Simulation summary

crystal  system  method  remark  log10(k/s⁻¹) from the adsorbed state at 250 °C
amorphous HfO2 with 6.7 OH per nm²  reaction Hf(NMe2)4 → HfC8H24N4(H)* (in which the surface's O-H bond parts, with what it took from the surface in brackets; Hf(NMe2)4 = tetrakis(dimethylamido)hafnium) at a full inhibitor layer of butyltrihydroxysilane (bound by Si(nBu)(OH)3 + OH* → SiC4H11O3* + H2O; 4.2 per nm²), 1.19 nm² cell, gas at 10 Pa  transition-state theory on rev-vdW-DF2//r2SCAN+rVV10  not checked against measurements; from a constrained structure, not a true saddle; one patch of a glass that a learned potential made; the reference layer relaxed to a lower form; the top may be a constrained point on the way into the layer; with estimated vibrations  -3.8